Simulation summary

Within HSE06, the complex formed by a vanadium dopant on a silicon site and the carbon vacancy in 4H-silicon carbide (on the hexagonal site of C and the quasi-cubic site of Si, magnetic moment 0 μB at charge -1 and 1 μB at charge -2, metastable configuration at charge -1) (remark: may be a broken-symmetry spin state; a lower electronic state was found) is found to have a ΔQ (-1/-2) of 1.16 amu^½ Å and a max. atomic displacement, -1/-2 of 0.12 Å. N_O–Ta_Hf in m-hafnium oxide (4-coordinate O site, mean O–Hf bond length 2.20 Å, spin-only moments 1 μB (charge +1) and 0 μB (charge 0), charge +1 in a higher-lying local minimum) was studied in DD-r²SCAN (remark: one charge is never the lowest (negative U)), where its ΔQ (+1/0) equals 3.25 amu^½ Å and its max. atomic displacement, +1/0 equals 0.16 Å.